DFT results

| compound | symmetry | functional | result |
|---|---|---|---|
| orthorhombic Co₂N | #58 | r2SCAN | density of states within about 0.2 eV of the Fermi energy 0.792 states/eV per atom |
| cubic Cr₂Pt | #227 | PET-OMat-S (machine-learned potential) | G_H 84.73 GPa; Hill Young's modulus E_H 225.3 GPa; single-crystal elastic constant C11 356.9 GPa; single-crystal elastic constant C12 151.6 GPa; single-crystal elastic constant C44 74.51 GPa; isotropic Poisson ratio (VRH) 0.329 |
| tetragonal TaNi₅Al₄ | #123 | HSE06 | cell volume per atom 12.2 A^3/atom |
| orthorhombic TiHf₃B₄ | #25 | PET-OMAD-S (machine-learned potential) | G_H 137.3 GPa; Hill Young's modulus E_H 326.6 GPa; isotropic Poisson ratio (VRH) 0.189; longitudinal wave velocity of the polycrystalline aggregate 5.788 km s⁻¹; transverse acoustic velocity v_T in polycrystalline form 3.584 km s⁻¹; Debye characteristic temperature from elastic data 511.6 K |
| monoclinic YLuO₄ | #12 | MACE-MPA-0 (machine-learned potential) | enthalpy of formation -3.16 eV atom⁻¹ |
| monoclinic Ge₂PN₃ | #4 | PBEsol | conventional unit-cell parameter β 91.02 °; ⟨d_NN⟩ for N 1.522 Å |
| orthorhombic Al₃Ga₂As₅ | #44 | PBE0 | calculated E_g 2.71 eV |
| orthorhombic NbVWSi₆ | #42 | PBEsol | compression modulus 199 GPa |